Computed values

Crystal  Symmetry  System  Functional  Remark  Result
polar orthorhombic (Pca21) Hf0.5Zr0.5O2 with Y on 12.5% of the cation sites and F on 6.25% of the anion sites  -  stress-free, one quasi-random Hf14Zr14Y4O60F4 cell, uniform polarization reversal with the polar and spacer layers swapping roles  r2SCAN+rVV10  -  volume per cation at the transition state 34.54 Å³; computed bandgap energy (at the transition state) 4.5 eV
molecular solid Mo(C$_{5}$H4C(CH3)3)2H$_{2}$  -  molecular crystal in the P$\bar{1}$ structure, primitive cell of 2 formula units  rev-vdW-DF2  this method missed its lab check on differences between like compounds; melting and decomposition are ignored; this method overstates metal-organics' vapor pressures, on average over tenfold; this functional's sublimation energies depend on the pseudopotentials  decimal logarithm of the saturated vapour pressure in Pa at 25 °C -3.2; decimal logarithm of the saturated vapour pressure in Pa at 75 °C -0.3; decimal logarithm of the saturated vapour pressure in Pa at 125 °C 1.9; decimal logarithm of the saturated vapour pressure in Pa at 175 °C 3.5; sublimation temperature at 1 Torr vapor pressure 405 K
ZnInGaO4  R3m  Co on Zn's site, ordered model, neutral, 3 unpaired electrons, 1e20 defects/cm³, 300 K, relaxation-time approximation  PBEsol (partly with r2SCAN force constants) + T-matrix and Boltzmann transport  the same calculation in r2SCAN missed its lab check; leaves out scattering by the defect's spin or reorientation; the real, disordered material conducts heat much less well; sensitive to a small gap between the defect's levels  ν at 50% cumulative κ$_{L}$ 1.7 THz; phonon MFP at 50% thermal conductivity accumulation 160 nm
manganese on Sc sites in the Al$_{3}$Sc(111) / Ti-terminated TiN(111) coincidence interface  -  most stable site, solute coverage 1 atom per 0.87 nm², 1:4 coincidence cell, 0° rotation, TiN strained -3.4% and -3.4%  r2SCAN  an idealized interface, with no sites tried inside the TiN  nearest Al neighbour distance from the Mn solute 2.76 Å; nearest Ti neighbour distance from the Mn solute 2.95 Å; atomic magnetic moment of the Mn solute, Hirshfeld partitioning 3.56 μ_B; site volume of the Mn solute from Voronoi tessellation 16.3 Å³
near-interface Ga dangling bond backed by three N, Al$_{2}$SiO$_{5}$ on GaN(0001)  -  0.9 Å into the GaN from interface 1, the Ga face, (0001), of GaN against Al2SiO5, total charge 0, reaction: among the atoms of Ga• + H2, a step that breaks H-H and forms Ga-H  LC-ωPBE  one path at one site in one model; a more direct path may be much lower; the end was held apart, and is no minimum; not checked against measurements  reverse reaction barrier 0.17 eV
aluminium antimonide  #216  Al primary knock-on atom (PKA), PKA bonded to 4 Sb, 144-atom supercell, T = 0 K, recoil about 3° off [111] and 3° from the direction to a bonded neighbor, impact parameter 0.1 Å with the Sb atom 2.7 Å ahead  r2SCAN molecular dynamics  not checked against measurements  stored defect energy after relaxation (13.1 eV PKA) 4.65 eV; stored defect energy after relaxation (14.3 eV PKA) 4.65 eV
2H-aluminium nitride  -  vacancy-Ga pair ($\mathrm{V_{Al}}$–$\mathrm{Ga_{Al}}$), overall spin moment 2 μB when the defect charge is -1, 1 μB when it is -2  DD-r2SCAN  from an extrapolated curve; such barriers missed their lab check, and real ones can be far lower  E$_{b}$,p (classical, CC diagram, q = -2 before capture) 1.87 eV
H$_{3}$PO$_{4}$-mediated Al–P bond scission in the AlP model cluster Al(OH)$_{2}$(H$_{2}$O)-PH$_{2}$ in water  -  3 additional explicit waters, etchant concentration 1 mol/L, direct mechanism with no adduct formation, alternative to the lowest-energy path located  LC-ωPBE-D3(BJ)/SMD//B3LYP-D4  this method missed its lab check; the vibrations don't confirm a saddle; the metal has fewer neighbors than in many solids, so may react far more easily than its film; the metal may hold too few waters; ωB97M-V's barriers on metals are below measured ones  ΔG‡(25 °C, largest rise from reactants or any earlier minimum) 27.3 kJ/mol
excess chlorine atom in a-Ta$_{75}$Si$_{25}$  -  in one cell, at the highest saddle of the easiest endless path, with nearby atoms Ta 2.33, Ta 2.34, Ta 2.40, Ta 2.41, Ta 2.95 Å away  r2SCAN  a learned potential made the glass  Bader atomic charge q(Cl) -0.96 e; Cl partial volume (approx.) 21.5 Å³; maximum host-atom displacement (Ta atom) 1.12 Å
3C-SiC  F-43m  Re on Si's site, charge +1, 2 unpaired electrons, no free-carrier scattering  r2SCAN + T-matrix and Boltzmann transport  this method missed its lab check on dopants that give free carriers; the defect's scattering is probably a little low; leaves out scattering by the defect's spin or reorientation  defect concentration n$_{d}$ that lowers κ$_{L}$ by 10% at 300 K 1.4e+18 cm^-3; defect concentration n$_{d}$ that lowers κ$_{L}$ by 50% at 300 K 3.9e+19 cm^-3
cobalt disilicide  #225  interstitial F ($\mathrm{F_{i}}$), other low-lying F configuration, 2 Si nearest neighbours, Co atoms displaced from ideal positions, 1.07 Å to nearest ideal Co site  r2SCAN  -  q$_{Bader}$(F) -0.98 e; fluorine atomic volume V from Bader partitioning 10.3 Å³
*SiHC(CH3)(NCH3)2 → *SiC(CH3)(NCH3)2 + *H over Ni(111)  -  -  r2SCAN+rVV10//rev-vdW-DF2  not checked against measurements  reaction energy for separately adsorbed reactants and products 0.11 eV